Sr8Fe2Ru2O13 [C2/m] (at a temperature of 300 K) was studied in r2SCAN+U, where its upper cut-off frequency enclosing 50% of the integrated spectral thermal conductivity κ(ω) for 100 nm grains equals 69 cm^-1 and its upper cut-off frequency enclosing 90% of the integrated spectral thermal conductivity κ(ω) for 100 nm grains equals 214 cm^-1.

Ba2Pd(AsO4)2 [C2/m] (at a temperature of 600 K) was studied in DFT-r2SCAN, where its upper cut-off frequency enclosing 50% of the integrated spectral thermal conductivity κ(ω) for 100 nm grains equals 48 cm^-1 and its upper cut-off frequency enclosing 90% of the integrated spectral thermal conductivity κ(ω) for 100 nm grains equals 361 cm^-1.

Within DFT-r2SCAN, SrAlB3O7 [Cmme] (at a temperature of 300 K) is found to have an upper cut-off frequency enclosing 50% of the integrated spectral thermal conductivity κ(ω) for 100 nm grains of 185 cm^-1 and an upper cut-off frequency enclosing 90% of the integrated spectral thermal conductivity κ(ω) for 100 nm grains of 519 cm^-1.

Cs2Cu2TiSe4 [P42/mcm] (at 300 K) was studied in r2SCAN+rVV10, where its upper cut-off frequency enclosing 50% of the integrated spectral thermal conductivity κ(ω) for 100 nm grains equals 44 cm^-1 and its upper cut-off frequency enclosing 90% of the integrated spectral thermal conductivity κ(ω) for 100 nm grains equals 95 cm^-1.

Within r2SCAN+rVV10, AsP3 [Cm] (at 300 K) is found to have an upper cut-off frequency enclosing 50% of the integrated spectral thermal conductivity κ(ω) for 100 nm grains of 100 cm^-1 and an upper cut-off frequency enclosing 90% of the integrated spectral thermal conductivity κ(ω) for 100 nm grains of 178 cm^-1.

Within r2SCAN+U, Rb5LiNiSi2O8 [C2/c] (at a temperature of 300 K) is found to have an upper cut-off frequency enclosing 50% of the integrated spectral thermal conductivity κ(ω) for 100 nm grains of 82 cm^-1 and an upper cut-off frequency enclosing 90% of the integrated spectral thermal conductivity κ(ω) for 100 nm grains of 482 cm^-1.

CuNb2O6 [C2] (at a temperature of 300 K) was studied in DFT-r2SCAN, where its upper cut-off frequency enclosing 50% of the integrated spectral thermal conductivity κ(ω) for 100 nm grains equals 73 cm^-1 and its upper cut-off frequency enclosing 90% of the integrated spectral thermal conductivity κ(ω) for 100 nm grains equals 248 cm^-1.

Within DFT-r2SCAN, Ca7H12Cl2 [P-6] (at 300 K) is found to have an upper cut-off frequency enclosing 50% of the integrated spectral thermal conductivity κ(ω) for 100 nm grains of 107 cm^-1 and an upper cut-off frequency enclosing 90% of the integrated spectral thermal conductivity κ(ω) for 100 nm grains of 176 cm^-1.

Within DFT-r2SCAN, Ba3Sc2O5Te [P4/mmm] (at a temperature of 300 K) is found to have an upper cut-off frequency enclosing 50% of the integrated spectral thermal conductivity κ(ω) for 100 nm grains of 88 cm^-1 and an upper cut-off frequency enclosing 90% of the integrated spectral thermal conductivity κ(ω) for 100 nm grains of 325 cm^-1.

SrCaGaGeN [P2_1/m] (at a temperature of 600 K) was studied in DFT-r2SCAN, where its upper cut-off frequency enclosing 50% of the integrated spectral thermal conductivity κ(ω) for 100 nm grains equals 60 cm^-1 and its upper cut-off frequency enclosing 90% of the integrated spectral thermal conductivity κ(ω) for 100 nm grains equals 122 cm^-1.

BaYCuS3 [Cmcm] (at a temperature of 300 K) was studied in DFT-r2SCAN, where its upper cut-off frequency enclosing 50% of the integrated spectral thermal conductivity κ(ω) for 100 nm grains equals 71 cm^-1 and its upper cut-off frequency enclosing 90% of the integrated spectral thermal conductivity κ(ω) for 100 nm grains equals 155 cm^-1.

KV5Se8 [Cm] (at a temperature of 600 K) was studied in DFT-r2SCAN, where its upper cut-off frequency enclosing 50% of the integrated spectral thermal conductivity κ(ω) for 100 nm grains equals 43 cm^-1 and its upper cut-off frequency enclosing 90% of the integrated spectral thermal conductivity κ(ω) for 100 nm grains equals 112 cm^-1.

Within DFT-r2SCAN, Sc3O2F5 [Pnma] (at a temperature of 300 K) is found to have an upper cut-off frequency enclosing 50% of the integrated spectral thermal conductivity κ(ω) for 100 nm grains of 108 cm^-1 and an upper cut-off frequency enclosing 90% of the integrated spectral thermal conductivity κ(ω) for 100 nm grains of 276 cm^-1.

Within DFT-r2SCAN, CaAu2(SO4)4 [C2/m] (at a temperature of 600 K) is found to have an upper cut-off frequency enclosing 50% of the integrated spectral thermal conductivity κ(ω) for 100 nm grains of 62 cm^-1 and an upper cut-off frequency enclosing 90% of the integrated spectral thermal conductivity κ(ω) for 100 nm grains of 572 cm^-1.

ScWN3 [P2_1/m] (at a temperature of 600 K) was studied in DFT-r2SCAN, where its upper cut-off frequency enclosing 50% of the integrated spectral thermal conductivity κ(ω) for 100 nm grains equals 97 cm^-1 and its upper cut-off frequency enclosing 90% of the integrated spectral thermal conductivity κ(ω) for 100 nm grains equals 374 cm^-1.

SnVS3 [Pnma] (at 300 K) was studied in r2SCAN+rVV10, where its upper cut-off frequency enclosing 50% of the integrated spectral thermal conductivity κ(ω) for 100 nm grains equals 56 cm^-1 and its upper cut-off frequency enclosing 90% of the integrated spectral thermal conductivity κ(ω) for 100 nm grains equals 140 cm^-1.

low-temperature Ru2Ge3 (at a temperature of 300 K) was studied in DFT-r2SCAN, where its upper cut-off frequency enclosing 50% of the integrated spectral thermal conductivity κ(ω) for 100 nm grains equals 68 cm^-1 and its upper cut-off frequency enclosing 90% of the integrated spectral thermal conductivity κ(ω) for 100 nm grains equals 196 cm^-1.

marcasite-type OsP2 (at a temperature of 300 K) was studied in DFT-r2SCAN, where its upper cut-off frequency enclosing 50% of the integrated spectral thermal conductivity κ(ω) for 100 nm grains equals 124 cm^-1 and its upper cut-off frequency enclosing 90% of the integrated spectral thermal conductivity κ(ω) for 100 nm grains equals 326 cm^-1.

Sr3ScCrO6 [R-3c] (at a temperature of 600 K) was studied in r2SCAN+U, where its upper cut-off frequency enclosing 50% of the integrated spectral thermal conductivity κ(ω) for 100 nm grains equals 103 cm^-1 and its upper cut-off frequency enclosing 90% of the integrated spectral thermal conductivity κ(ω) for 100 nm grains equals 346 cm^-1.

Within r2SCAN+rVV10, ordered MgTe0.5S0.5 [I-42d] (at a temperature of 300 K) is found to have an upper cut-off frequency enclosing 50% of the integrated spectral thermal conductivity κ(ω) for 100 nm grains of 50 cm^-1 and an upper cut-off frequency enclosing 90% of the integrated spectral thermal conductivity κ(ω) for 100 nm grains of 144 cm^-1.

Within DFT-r2SCAN, Ga2SiSe [I-42d] (at a temperature of 600 K) is found to have an upper cut-off frequency enclosing 50% of the integrated spectral thermal conductivity κ(ω) for 100 nm grains of 61 cm^-1 and an upper cut-off frequency enclosing 90% of the integrated spectral thermal conductivity κ(ω) for 100 nm grains of 138 cm^-1.

Within r2SCAN+rVV10, HgBeTe2 [I-42d] (at 300 K) is found to have an upper cut-off frequency enclosing 50% of the integrated spectral thermal conductivity κ(ω) for 100 nm grains of 35 cm^-1 and an upper cut-off frequency enclosing 90% of the integrated spectral thermal conductivity κ(ω) for 100 nm grains of 122 cm^-1.

KGdS2 [R-3m] (at 600 K) was studied in r2SCAN+rVV10, where its upper cut-off frequency enclosing 50% of the integrated spectral thermal conductivity κ(ω) for 100 nm grains equals 71 cm^-1 and its upper cut-off frequency enclosing 90% of the integrated spectral thermal conductivity κ(ω) for 100 nm grains equals 130 cm^-1.

ordered MgTe0.8Se0.2 [P3m1] (at a temperature of 300 K) was studied in r2SCAN+rVV10, where its upper cut-off frequency enclosing 50% of the integrated spectral thermal conductivity κ(ω) for 100 nm grains equals 53 cm^-1 and its upper cut-off frequency enclosing 90% of the integrated spectral thermal conductivity κ(ω) for 100 nm grains equals 92 cm^-1.